First-principles data

Sn5GdP4 [R-3m] by r²SCAN (remark: the magnetic order is undecided) -> magnetic moment 0.00 μB/atom